An O atom (neighbours Ga at 1.83 Å (which has 4 O), Ga at 1.83 Å (4 O), Zn at 2.00 Å (5 O)) in amorphous Ga-Zn oxide (Ga:Zn = 1:2) (defect-free, quenched sample 4, 1 eV broadening, energy scale calibrated to ZnO's measured peak) was studied in r2SCAN with a full core hole (remark: such values missed their lab check; a learned potential made the glass), where its photon energy at which the O K-edge absorption cross section first reaches 0.25 Mb equals 532.72 eV, its intensity-weighted mean energy of the O K-edge absorption (528–548 eV) equals 538.78 eV, its O K-edge XANES peak energy (peak 1 of 2) equals 535.9 eV and its O K-edge absorption peak energy (2nd of 2 peaks) equals 542.6 eV.

Within LAK with a full core hole on r2SCAN geometries, the O atom (of those within 4 Å) whose 1s level changes most at an O vacancy (charge +2) in low-density amorphous InGaZnO4 (4.75 g/cm³) (remark: such values missed their lab check; a learned potential made the glass; some sites aren't minima in HSE06; some sites include a lasting rearrangement of the glass) is found to have an O K-edge absorption onset averaged over the 3 sites bonded to 3 In and 1 Zn (0.25 Mb threshold, 1 eV broadening, calibrated to the measured ZnO peak) of 530.72 eV, an O K-edge absorption onset averaged over the 6 sites bonded to 1 In and 2 Ga (0.25 Mb threshold, 1 eV broadening, calibrated to the measured ZnO peak) of 531.91 eV, an O K-edge XAS onset energy averaged over the 5 sites coordinated by 1 In, 1 Ga and 1 Zn (at a cross section of 0.25 Mb, broadened by 1 eV, aligned to the experimental ZnO peak) of 531.85 eV, a center of gravity of the O K-edge absorption from 528 to 548 eV (mean of 36 sites, 1 eV broadening, energy scale calibrated to the measured ZnO peak) of 538.41 eV, an O K-edge XANES centroid energy (min. of 36 sites, range 528–548 eV, broadening 1 eV, calibrated to the expt. ZnO peak) of 538.02 eV and a center of gravity of the O K-edge absorption spectrum between 528 and 548 eV (broadened by 1 eV, calibrated against the measured peak of ZnO, highest of 36 sites) of 538.98 eV.

Within LAK with a full core hole on r2SCAN geometries, an O atom (neighbours Zn at 1.96 Å (which has 4 O), Zn at 2.00 Å (4 O), Zn at 2.12 Å (4 O), In at 2.24 Å (6 O)) in amorphous In-Zn oxide (In:Zn = 1:5) (defect-free, quenched sample 6, 1 eV broadening, energy scale calibrated to ZnO's measured peak) (remark: such values missed their lab check; a learned potential made the glass) is found to have a photon energy at which the O K-edge absorption cross section first reaches 0.25 Mb of 531.35 eV, an intensity-weighted mean energy of the O K-edge absorption (528–548 eV) of 538.34 eV, an O K-edge XANES peak energy (peak 1 of 2) of 533.2 eV and an O K-edge absorption peak energy (2nd of 2 peaks) of 539.0 eV.